DFT results

[rev-vdW-DF2] PdPt (P-6m2, no. 187): density of states within about 0.4 eV of the Fermi energy = 1.746 states/eV per atom
[rMS-RPBEl] Ti2Si2MoC5 (P3m1), Mg substituting for Ti (site 1 of 2), 1 in 8 (remark: doubtful: it includes the strain energy of another functional's geometry): substitution energy = 2.21 eV
[r2SCAN meta-GGA] Mo3W5Ta (P-1, no. 2), Hf substitutional on Ta, on 1 of 4 sublattice sites: cell parameter a = 5.273 Å, unit cell dimension b = 7.116 Å, lattice constant c = 8.247 Å, doped-site bond distance d_avg, averaged over the 8 nearest neighbours = 2.797 Å, volume change per atom = 0.383 %
[r2SCAN+SOC] V7Ta3Ge6 (P-62m, no. 189), C substitutional on Ge (next to 2 Ge, 2 Ta and 7 V), on 1 of 12 sublattice sites: density of states within about 0.4 eV of the Fermi energy = 0.595 states/eV per atom
[r2SCAN meta-GGA] AlZn3 (R-3m, no. 166): density of states within about 0.2 eV of the Fermi energy = 0.285 states/eV per atom, Fermi velocity averaged over the Fermi surface = 11.34 10⁵ m/s
[HSEsol] Sc5Sb4S (I4/mmm, no. 139): computed Eg = 0.00 eV
[SevenNet-0 (machine-learned potential)] LiLa3Ti4O12 (Cm), neutral O vacancy (site 8 of 8), 40-atom cell, from the pure elements: energy of formation = 5.84 eV
[mBEEF] Hf3Au2Al (Fd-3m): computed highest occupied to lowest unoccupied eigenvalue gap = 0.000 eV
[r2SCAN meta-GGA] Pu2Pd2In (P4/mbm), (100) surface, 11.1 Å film (remark: not the ground state; doubtful: it includes the strain energy of another functional's geometry): surface energy per unit area = 1.23 J/m^2
[HISS+SOC] Ca2RaSb2 (P-3m1, no. 164), (11-20) surface, 10.3 Å thick film (remark: doubtful: it includes the strain energy of another functional's geometry): surface energy per unit area = 0.61 J/m^2
[HSE06 hybrid DFT] Ta2AlLaO8 (P2, no. 3): average distance d_avg from Ta to the 4 nearest atoms = 1.930 Å
[DFT (PBEsol)] SnCr2ZnO6 (R3, no. 146), neutral Cr antisite on the Sn site, pure-element reservoirs, 40-atom supercell: energy of formation = -0.81 eV